| Crystal | Symmetry | Theory | Formation enthalpy [eV atom⁻¹] |
|---|---|---|---|
| C<sub>6</sub>Cl<sub>3</sub>Gd<sub>5</sub> | No. 12 | r2SCAN | -1.09 |
| hcp Pb | - | r2SCAN | 0.01 |
| C<sub>8</sub>H<sub>20</sub>AlN<sub>3</sub> | No. 2 | r2SCAN+rVV10 | -0.13 |
| Cl<sub>8</sub>LiPu<sub>3</sub> | No. 166 | r2SCAN+rVV10 | -2.36 |
| EuPd3S4 | Pm-3n | r2SCAN | -1.00 |
| Cu7Ag | Fm-3m | r2SCAN | 0.07 |
| K<sub>2</sub>LiNp<sub>3</sub>S<sub>8</sub> | No. 1 | r2SCAN+rVV10 | -1.62 |
| Cu3VSe4 | P-43m | r2SCAN | -0.58 |
| GeP<sub>2</sub>S<sub>6</sub> | No. 146 | r2SCAN+rVV10 | -0.26 |
| La<sub>3</sub>N<sub>2</sub>O | No. 71 | r2SCAN | -2.11 |
| ordered Cs0.5Li0.5PrS2 | Cmcm | r2SCAN+rVV10 | -2.10 |
| ordered Cs<sub>0.5</sub>Na<sub>0.5</sub>MgBi | No. 99 | r2SCAN+rVV10 | -0.55 |
| Al<sub>2</sub>Ru<sub>3</sub>Sn | No. 123 | r2SCAN | -0.49 |
| Cl<sub>15</sub>CoHf<sub>6</sub> | No. 229 | r2SCAN | -1.94 |
| Fe<sub>2</sub>Hf<sub>3</sub>Pd | No. 123 | r2SCAN | -0.32 |
| Cs<sub>2</sub>PbZn | No. 63 | r2SCAN | -0.23 |